Simulation summary

r2SCAN meta-GGA run on Ni₂RuS₄ (Imma) finished: total magnetic moment per atom = 0.12 μB/atom
r2SCAN+rVV10 shifted to the HSE06 gap run on Tl₂BrF₃ (C2/m) finished: n(0) = 1.91, high-frequency relative permittivity = 3.64, n(589 nm) = 1.99, Δn (long-wavelength limit) = 0.257, Δn at 589 nm = 0.313, constringence = 11
r2SCAN meta-GGA run on Pd4Cu2Ga (P1) finished: average net Bader charge per Pd atom = -0.26 e, average net Bader charge per Cu atom = 0.20 e, average net Bader charge per Ga atom = 0.66 e
r2SCAN+rVV10 run on Eu₃TaAs₃O (Pnma) finished: colour parameter L* = 62, colour parameter a* = 0.00, b* coordinate in CIELAB colour space = -2, C* (CIELAB color) = 2
r2SCAN meta-GGA run on ZrNbO₄ (C2/m) finished: Pugh's ductility index (B/G) = 3.66, longitudinal speed of sound = 7.12 km/s, v_t = 3.18 km/s, mean sound velocity v_m = 3.59 km/s, Debye temp. = 444 K, minimum lattice thermal conductivity = 1.3 W/mK
r2SCAN+rVV10 run on GaC4N2H4Cl3 (C2/c) finished: average net Bader charge per Ga atom = 1.71 e, average net Bader charge per C atom = 0.57 e, average net Bader charge per N atom = -1.34 e, average net Bader charge per H atom = 0.14 e, average net Bader charge per Cl atom = -0.62 e
r2SCAN meta-GGA run on ScNi₁₅Zn₄ (P4/mmm) finished: Drude plasma frequency = 3.78 eV, v_F,rms = 3.11 ×10⁵ m/s, ρ_0 × λ = 12.9 ×10⁻¹⁶ Ω m², smallest principal plasma frequency = 2.73 eV, highest plasma frequency ω_p in any direction = 4.21 eV, product of resistivity and electron mean free path along the most favourable axis = 10.3 ×10⁻¹⁶ Ω m²
r2SCAN + spin-orbit coupling run on LaAg(SeO₄)₂ (P-3m1) finished: E_g (r2SCAN+SOC) = 3.19 eV
r2SCAN meta-GGA run on Mg₈Pt₂Ge (Immm) finished: imaginary part of the interband dielectric function at 0.5 eV = 64, imaginary part of the interband dielectric function at 0.75 eV = 38, imaginary part of the interband dielectric function at 1 eV = 33, imaginary part of the interband dielectric function at 1.25 eV = 29, imaginary part of the interband dielectric function at 1.5 eV = 23, imaginary part of the interband dielectric function at 2 eV = 16
r2SCAN meta-GGA run on Ag₈Al₂Sn (C2/m) finished: elastic tensor component C44 = 43.2 GPa, elastic tensor component C55 = 13.9 GPa, elastic tensor component C66 = 45.3 GPa, elastic tensor component C15 = -15.3 GPa, elastic tensor component C25 = 3.8 GPa, elastic tensor component C35 = 10.3 GPa
r2SCAN+rVV10 shifted to the HSE06 gap run on C10H9ClO2 (P-1) finished: n(0) = 1.85, high-frequency relative permittivity = 3.44, n(589 nm) = 1.95, Δn (long-wavelength limit) = 0.640, Δn at 589 nm = 0.817, E_onset (direct absorption, α = 1/μm) = 3.56 eV
r2SCAN meta-GGA run on V₅Cr₄Pd (P4/mmm) finished: total magnetic moment per atom = 0.03 μB/atom
r2SCAN meta-GGA run on CaAuAl (Pnma) finished: formation energy from the elements = -0.75 eV/atom
r2SCAN+rVV10 run on SrCaS2 (P4/nmm) finished: electron eff. mass (ab plane) = 0.40 mₑ, effective mass of electrons along the crystallographic c axis = 0.47 mₑ
r2SCAN meta-GGA run on HfZn3 (Cmcm) finished: Hf 5d orbital occupancy per atom = 4.0, hafnium 5d band centre (filled states only, Fermi level at zero) = -2.23 eV, Zn 3d orbital occupancy per atom = 9.9, zinc 3d band centre (filled states only, Fermi level at zero) = -7.63 eV
r2SCAN meta-GGA run on Sr₂Pd₅P₂ (P4/mmm) finished: electronic density of states at the Fermi level N(E_F) = 0.36 per eV per atom
r2SCAN meta-GGA run on Ca₃Mg₂Ni₁₃ (R-3m) (remark: metallic, and in good metals electrons carry most of the heat) finished: Pugh's ductility index (B/G) = 2.01, longitudinal speed of sound = 5.67 km/s, v_t = 3.10 km/s, mean sound velocity v_m = 3.45 km/s, Debye temp. = 429 K, minimum lattice thermal conductivity = 1.1 W/mK
HSE06 hybrid DFT run on Tl₃Sc(PO₄)₂ (P-3m1) finished: computed E_g^dir = 4.71 eV, computed band gap with SOC = 4.40 eV, computed smallest same-k valence-to-conduction gap with SOC = 4.49 eV
r2SCAN meta-GGA run on Sr2Ir4ZnGe3 (P-4m2) (remark: metallic, and in good metals electrons carry most of the heat) finished: Pugh's ductility index (B/G) = 2.53, longitudinal speed of sound = 4.38 km/s, v_t = 2.23 km/s, mean sound velocity v_m = 2.50 km/s, Debye temp. = 281 K, minimum lattice thermal conductivity = 0.70 W/mK
r2SCAN+rVV10 run on YTe₂Se (Cmcm) finished: average net Bader charge per Y atom = 1.92 e, average net Bader charge per Te atom = -0.29 e, average net Bader charge per Se atom = -1.34 e
r2SCAN meta-GGA run on ScHfGe (P4/nmm) finished: unsigned quadrupole coupling constant (QCC) of Hf = 204 MHz, highest zero-field quadrupole resonance frequency of the Hf nuclei = 43.8 MHz, zz component of the Ge electric-field-gradient tensor in its principal axis system = -2.12 ×10²¹ V/m², germanium electric field gradient (EFG) asymmetry parameter = 0.00, unsigned quadrupole coupling constant (QCC) of Ge = 10.0 MHz, highest zero-field quadrupole resonance frequency of the Ge nuclei = 1.67 MHz
r2SCAN+U run on YMnGeO₅ (P-1) finished: band gap pressure coefficient = -0.9 meV/GPa, computed bandgap volume deformation potential α_V = 0.12 eV, computed a_V (lowest direct gap) = -0.21 eV, volume scaling exponent of the magnetic moment = 0.25, bulk modulus = 141 GPa
r2SCAN meta-GGA run on Ni₁₃Ga₅ (C2/m) finished: Drude plasma frequency = 2.69 eV, v_F,rms = 2.20 ×10⁵ m/s, ρ_0 × λ = 17.2 ×10⁻¹⁶ Ω m², smallest principal plasma frequency = 2.28 eV, highest plasma frequency ω_p in any direction = 2.94 eV, product of resistivity and electron mean free path along the most favourable axis = 14.4 ×10⁻¹⁶ Ω m²
r2SCAN meta-GGA run on MnIr₂ (Pnma) finished: volume scaling exponent of the magnetic moment = 1.27, bulk modulus = 248 GPa